{"compound": "MoO3", "space_group": "Pna21", "system": "+2.25% shear strain between [001] and [010]", "method": "DFT-LDA", "remark": "doubtful", "directional harmonic mean hole mass ⟨1/mh*⟩⁻¹ [m₀]": 3.374}